compound; system; functional; remark; result
m-ZrO₂; Ca_{Zr}, charge -2, atom: O with 2 Zr at 1.97 to 2.06 Å and 1 Ca at 2.22 Å, 2.2 Å from the defect; PBEsol ΔSCF on r2SCAN geometries; such values missed their lab check; "O 1s core-level shift relative to the same site in the perfect crystal -0.83 eV; O 1s BE shift referenced to the mean over O sites in the pristine host -1.06 eV"
gaseous IrMe2; name: dimethyliridium; ωB97X-D3(BJ); -; "iridium–carbon distance (centre to ligand) 1.982 Å; θ_C-Ir-C 119 °"